First-principles data

Calculations on Ba<sub>3</sub>Zn<sub>3</sub>SbAs<sub>2</sub>H<sub>3</sub> (space group R3, No. 146) with hybrid DFT (HSE06) yield a formation energy of -0.81 eV per atom.
With PET-MAD-S 1.6 (machine-learned potential), we obtain for Hf2ZrZn3Al6 (space group C2/m) a formation energy of -0.44 eV per atom.
With SevenNet-0 (machine-learned potential), we obtain for ordered Si<sub>1.5</sub>Ge<sub>0.5</sub>N<sub>2</sub>O (space group P1, No. 1) a formation energy of -1.41 eV per atom.
With DFT (PBEsol), we obtain for Sc<sub>3</sub>Rh<sub>3</sub>FeCo<sub>2</sub>Cd<sub>3</sub> (space group Imm2, No. 44) a formation energy of -0.25 eV per atom.
With hybrid DFT (HSE06), we obtain for LaAgSn (space group P6<sub>3</sub>mc, No. 186) a formation energy of -0.76 eV per atom.
With DFT (r2SCAN), we obtain for TiVCo<sub>2</sub>Bi<sub>2</sub> (space group P-4m2, No. 115) (remark: doubtful) a formation energy of -0.05 eV per atom.
With DFT-LDA, we obtain for LaZnGa3 (space group I-4m2) a formation energy of -0.56 eV per atom.
Calculations on In<sub>4</sub>AuAs<sub>5</sub> (space group Imm2, No. 44) with MACE-MPA-0 (machine-learned potential) yield a formation energy of -0.14 eV per atom.
With DFT (PBEsol), we obtain for TiMo<sub>2</sub>CN<sub>2</sub> (space group I4mm, No. 107) a formation energy of -0.70 eV per atom.
Calculations on Rb<sub>2</sub>PbZnF<sub>6</sub> (space group Fm-3m, No. 225) with DFT-LDA yield a formation energy of -2.68 eV per atom.
Calculations on Ag<sub>2</sub>POF<sub>5</sub> (space group Imm2, No. 44) with DFT (r2SCAN) yield a formation energy of -1.92 eV per atom.
With SevenNet-l3i5 (machine-learned potential), we obtain for WNi<sub>2</sub> (space group Immm, No. 71) a formation energy of -0.11 eV per atom.
With DFT (r2SCAN), we obtain for Ni<sub>3</sub>WB<sub>4</sub> (space group Cm, No. 8) a formation energy of -0.18 eV per atom.
With PET-OMAD-S (machine-learned potential), we obtain for CaMg<sub>2</sub>ZnBi<sub>2</sub>N<sub>6</sub> (space group P1, No. 1) a formation energy of -0.07 eV per atom.
Calculations on InSnSe<sub>3</sub> (space group P-31m, No. 162) with PBEsol+D3(BJ) yield a formation energy of -0.34 eV per atom.
With DFT (PBEsol), we obtain for MnPt<sub>2</sub>Ni<sub>2</sub> (space group C2/m, No. 12) (remark: not the ground state) a formation energy of -0.14 eV per atom.
Calculations on CdTi<sub>4</sub>SnC<sub>2</sub> (space group P-6m2, No. 187) with DFT (r2SCAN) yield a formation energy of -0.76 eV per atom.
Calculations on CuAu (space group P-3m1, No. 164) with DFT (PBEsol) yield a formation energy of 0.05 eV per atom. Experimentally, CuAu (phase not stated) has a formation enthalpy of -4.46 kcal/mol (298.15 K).
Calculations on PdNiCuGa (space group I-4m2, No. 119) with optB88-vdW yield a formation energy of -0.30 eV per atom.
With PET-OMat-S (machine-learned potential), we obtain for In2SnBi2 (space group C2/m) a formation energy of 0.04 eV per atom.
Calculations on BaPd<sub>2</sub>Si (space group R-3m, No. 166) with optB88-vdW yield a formation energy of -0.61 eV per atom.
Calculations on Cs<sub>2</sub>Li<sub>2</sub>SnO<sub>4</sub> (space group C2/m, No. 12) with PBEsol+D3(BJ) (remark: doubtful: it includes the strain energy of another functional's geometry) yield a formation energy of -1.79 eV per atom.
With vdW-DF-C09, we obtain for Ti<sub>4</sub>NbMo<sub>3</sub>C<sub>4</sub> (space group R3m, No. 160) (remark: doubtful: it includes the strain energy of another functional's geometry) a formation energy of -0.49 eV per atom.
Calculations on SrCu2Se2 (space group I4/mmm) with optPBE-vdW yield a formation energy of -0.85 eV per atom.
With hybrid DFT (HSE06), we obtain for Y<sub>2</sub>SbTe (space group R-3m, No. 166) a formation energy of -1.52 eV per atom.
Calculations on CoCuIn<sub>2</sub> (space group Imm2, No. 44) with DFT (r2SCAN) (remark: doubtful) yield a formation energy of 0.16 eV per atom.
With SCAN, we obtain for Ti<sub>5</sub>AlC<sub>2</sub> (space group P-6m2, No. 187) (remark: doubtful: it includes the strain energy of another functional's geometry) a formation energy of -0.68 eV per atom.
Calculations on KGaS<sub>3</sub> (space group Cmc2<sub>1</sub>, No. 36) with BEEF-vdW yield a formation energy of -0.53 eV per atom.
With optB86b-vdW, we obtain for Rh6ZnGaSn4 (space group P6/mmm) (remark: doubtful: it includes the strain energy of another functional's geometry) a formation energy of -0.34 eV per atom.
Calculations on Nb<sub>4</sub>Cu<sub>3</sub> (space group P6/mmm, No. 191) with PET-MAD-S 1.6 (machine-learned potential) yield a formation energy of 0.03 eV per atom.
Calculations on WNb<sub>3</sub>Si<sub>3</sub>Ge (space group Pm, No. 6) with PET-OMat-S (machine-learned potential) yield a formation energy of -0.22 eV per atom.
With PET-MAD-S 1.6 (machine-learned potential), we obtain for Rb3RhF6 (space group R-3) a formation energy of -2.62 eV per atom.